DFT results

Crystal & Space group & System & Method & min. optical phonon freq. at Γ (imag. as negative) [1/cm] \\
\hline
SrTe (strontium telluride) & P6_3/mmc, #194 & at 4.5 GPa & PET-MAD-S 1.6 (machine-learned potential) & 95.69 \\